DFT results

DFT-LDA predicts that BaPb2Te2Se (Immm) (remark: without LO-TO splitting) has a highest phonon wavenumber at q = 0 (without LO–TO splitting) of 137 cm^-1.
LAK predicts that K2CAs2 (C2/m) has a calculated bandgap of 1.55 eV.
DFT (PBEsol) gives FeNi3S4 (P-43m) a ΔEf of -0.50 eV atom⁻¹.
TM gives Zr3S2Se2Te2 (P3m1) (P3m1 order with 17% unlike pairs) (remark: doubtful: it includes the strain energy of another functional's geometry) a relative energy taking the P3m1 atomic ordering with 33% unlike-species pairs as zero of 3.294 meV/atom.
SCAN+rVV10 predicts that MoNi4 (I4/m) (+0.75% uniaxial strain along [110]) has a density of states N(E) averaged over approximately EF ± 0.2 eV of 0.965 states/eV per atom.
optB86b-vdW predicts that PbZnCu2S2Se2 (Fmm2) has a density of states N(E) averaged over approximately EF ± 0.2 eV of 0.324 states/eV per atom.
WC predicts that KBr3 (potassium tribromide) (R-3m) has a calculated bandgap of 1.87 eV.
DFT (PBEsol) gives SnGa4Sb2Te (Fmm2) (Fmm2 order) a configurational energy (I-42m ordering taken as zero) of 13.16 meV/atom.
DFT (r2SCAN) predicts that Al4Ga2LuP7 (Imm2) (at 0.5 GPa) has a hole effective mass mh* harmonically averaged over directions of 0.527 m₀.
DFT (r2SCAN) gives Pb4GeTe5 (R-3m) an elastic tensor component C33 of 68.44 GPa, an elastic tensor component C44 of 44.43 GPa, an isotropic Poisson ratio (VRH) of 0.230, a polycrystalline longitudinal sound velocity of 3.263 km/s, a speed of sound (shear waves, polycrystal) of 1.933 km/s and a Debye temperature ΘD from the average sound velocity of 198.3 K.
PET-MAD-S 1.6+D3(BJ) (machine-learned potential) predicts that C2As2F12N2Te4 (P21/c) has a mean atomic volume of 18.3 Å3/atom.
DFT (PBEsol) gives Ga3Zn3Hf (R-3m) a mean atomic volume of 17.4 Å3/atom.